Hf3ZrS5Te3 (space group Pm), neutral missing S atom (site 3 of 5), 24-atom supercell / r2SCAN+D3(BJ) (remark: doubtful: the moment doesn't fit the electron count, so bands are partly filled on this k-mesh) / net spin moment of the cell 1.328 μB / largest spin moment on one atom 0.163 μB
Cs2Sn2Cl5I (space group Amm2), Te atom occupying a Cl lattice site (site 1 of 3), 1 of 20 replaced / SOGGA (remark: doubtful) / computed widest gap near the Fermi level 0.538 eV
c-zirconium(IV) nitride, Br atom occupying a N lattice site, 1 of 16 replaced / r²SCAN / lattice constant a 7.034 Å / mean distance from the doped site to its 9 nearest neighbours 2.787 Å / change in volume per atom 11.84 %
IrPt4Pd3 (space group C2/m), Ag atom occupying a Pd lattice site (next to 4 Pd and 8 Pt), 1 of 12 replaced / r2SCAN+D3(BJ)-ATM / density of states within about 0.4 eV of the Fermi level 1.340 states/eV per atom
(11-20) RbMgSbBr6 surface (space group P312), d_slab = 14.1 Å / HSEsol / computed band gap 3.71 eV
ScIn2S4 (space group Imma), neutral Sc interstitial, 28-atom cell / PBEsol / density of states within about 0.4 eV of the Fermi level 0.268 states/eV per atom
ScAuZnIn (space group F-43m), Ga substituting for Zn, 1 in 8 / r²SCAN / lattice constant a 6.679 Å / mean distance from the doped site to its 8 nearest neighbours 2.902 Å / change in volume per atom 0.581 %
Cu8LiZn5 (space group C2/m) / r²SCAN / formation energy -0.09 eV per atom
Fe3Ni4Ga (space group I4/mmm) / PBEsol / volume 11.0 Å³ per atom
Y2HfP3 (space group P-3m1), Er atom occupying an Y lattice site, 1 of 8 replaced / MACE-MPA-0 (machine-learned potential) / substitution energy 0.02 eV
Sc2InN3 (space group Pmmm), neutral missing N atom (site 1 of 4), relative to the pure elements, supercell of 24 atoms / PET-OMat-S+D3(BJ) (machine-learned potential) / formation energy 2.81 eV
ordered Si0.375Ge0.625O2 (space group P1) / r²SCAN / density 3.868 g/cm³ / mean distance to the nearest neighbour 1.662 Å / lattice constant a 7.285 Å / lattice constant b 7.344 Å / lattice constant c 7.409 Å / mean distance from Si to its 4 nearest neighbours 1.622 Å
Cs2PtF4Cl2 (space group I4/mmm) / r²SCAN / volume 22.8 Å³ per atom
K3Ag3As2 (space group R-3m) / r²SCAN / shear modulus (Hill average) 12.07 GPa / Young's modulus (Hill average) 31.44 GPa / elastic constant C11 45.68 GPa / elastic constant C12 13.66 GPa / elastic constant C13 17.85 GPa / elastic constant C33 49.73 GPa
In2ZrTe3 (space group C2/m) / PET-OMat-S (machine-learned potential) / lowest optical phonon at the zone centre (negative if imaginary) 39.22 cm⁻¹
TlSe-type In0.5Ga0.5Te (space group I4/mcm), vanadium atom occupying a Ga lattice site, 1 of 8 replaced / r²SCAN / net spin moment of the cell 1.928 μB / largest spin moment on one atom 2.055 μB
Sr3SiO (space group Pnma), (001) surface, 10.6 Å film / PBEsol / surface energy 0.63 J/m²
Zr2WMo3 (space group R-3m), neutral Zr vacancy, 24-atom cell, from the pure elements / PET-OMAD-S (machine-learned potential) / formation energy 5.04 eV
RbKCdO2 (space group I4mm) / SevenNet-l3i5 (machine-learned potential) / volume 24.4 Å³ per atom
CaPt7Bi2P2 (space group I4/mmm), Ni atom occupying a Pt lattice site (12-fold site), 1 of 14 replaced / PBEsol / density of states within about 0.4 eV of the Fermi level 0.397 states/eV per atom
LaScRhSi2 (space group I-4m2), Al substituting for Si, 1 in 10 / vdW-DF-cx / density of states within about 0.4 eV of the Fermi level 0.447 states/eV per atom
Ag3ZnIn3 (space group P6_3/mmc) / r²SCAN / density of states within about 0.4 eV of the Fermi level 0.307 states/eV per atom
(10-10) Hf3Ti3GeSi2 surface (space group P-62m), d_slab = 6.0 Å / PBEsol / surface energy 2.68 J/m²
(10-11) YAlSi2 surface (space group P-3m1), d_slab = 6.7 Å / vdW-DF2 (remark: doubtful: it includes the strain energy of another functional's geometry) / surface energy 1.04 J/m²
Ba2La2CoTe2O12 (space group R-3), neutral Co on the La site, 38-atom supercell / PBEsol (remark: doubtful) / computed widest gap near the Fermi level 0.467 eV
(110) HfRhPdSn surface (space group F-43m), d_slab = 9.2 Å / PBEsol / computed band gap 0.00 eV
(100) Y2Al3Si2 surface (space group C2/m), d_slab = 14.9 Å / r²SCAN / work function 3.67 eV
(100) Mg5In surface (space group Amm2), d_slab = 8.1 Å / r2SCAN+SOC (remark: doubtful: it includes the strain energy of another functional's geometry) / surface energy 0.73 J/m²
(010) orthorhombic MnCoGe surface, d_slab = 3.7 Å / PET-OMat-S (machine-learned potential) / surface energy 1.69 J/m²
ScPd2In7 (space group I4/mmm), (100) surface, 9.0 Å film / BEEF-vdW / work function 4.45 eV
(010) Hf2PdSi2 surface (space group C2/m), d_slab = 7.8 Å / r²SCAN / work function 4.35 eV
CoPdPt2Cu10 (space group Pm) / r²SCAN / density of states within about 0.4 eV of the Fermi level 0.386 states/eV per atom / spin polarisation near the Fermi level -19.18 % / largest spin moment on one atom 1.918 μB